4H-SiC, Al dopant on a C site (Al<sub>C</sub>), 4H, Al on the C(h) site, relaxed off-center into an interstitial–vacancy-like configuration, q = +4, 1 unpaired electron by r2SCAN meta-GGA (remark: rough, as its electronic state depends on the k-points) -> on-site force constant of Al along the softest direction 14.3 eV/Å², middle eigenvalue of the on-site force-constant matrix of Al 21.5 eV/Å², on-site IFC of Al (stiffest axis) 22.8 eV/Å²